Within HSEsol, Zn4MgSe5 (Imm2) is found to have a calculated least direct gap of 2.29 eV, a density of 5.12 g/cm³ and an energy above competing phases of 31 meV/atom.
Within r²SCAN, Ti9Bi4O18 (P-1) is found to have a formation energy of -2.8 eV/atom.
Ni3Si2 (Cmcm) was studied in r²SCAN, where its formation energy equals -0.5 eV/atom. In experiments on Ni3Si2 (Cmc21), the formation enthalpy is -0.4815 eV/atom (298 K).
The (101) surface of Y2SbO2 (I4/mmm) was studied in r²SCAN, where its work function equals 4.1 eV.
Ge2S3F (R3) was studied in r2SCAN+rVV10, where its volume equals 21 Å³/atom.
A (0001) slab of Ca3Si8H (R-3m) was studied in r²SCAN (remark: on (0001), O next to Ca, H to Si), where its energy of H2O's fragments side by side in r2SCAN equals -1.77 eV.
NH4Cd2F5 (Pmmn) was studied in r2SCAN+rVV10, where its formation energy equals -1.7 eV/atom.
Within r²SCAN, BaSr3Be4F16 (P1) is found to have a density of 3.89 g/cm³, an energy above competing phases of 10 meV/atom and a cohesive energy of 5.45 eV/atom.
Hf2SiN4 (Fd-3m) was studied in r²SCAN, where its net magnetic moment equals 0.0 μB/atom.
Within r²SCAN, a (001) slab of GaZnNi8Mg18Sb8Te12 (Pm) (remark: on the second side of (001), nearest to Ni and Zn) is found to have a barrier to splitting gaseous H2 in r2SCAN of 0.01 eV.
The (13-1) surface of LiAl5Sb4Te2 (C2) was studied in r2SCAN+rVV10 (remark: may be polar), where its surface energy equals 0.7 J/m2.
Within r2SCAN+rVV10, Ir2PtNaTe6 (P-31m) is found to have a formation energy of -0.4 eV/atom.